First-principles data

clean cubic TaN(100) in a distorted geometry, surface Ta atom (bonded to 5 N, and to Cl of the adsorbate; level with the adsorbate-free surface's top heavy atom) beside reacted Cl2 (split into 2 × Cl (on Ta)), surface coverage 0.65 nm⁻²
functional: RPBE ΔSCF on r²SCAN+rVV10 geometries
remark: its lab check passed, but had no case like this; the thin slab distorts; the surface is metastable, as it has a lower form; the slab is probably too thin, so it may be 0.4 eV off; other products may be lower
Ta 4f7/2 CLS relative to the substrate component: 0.16 eV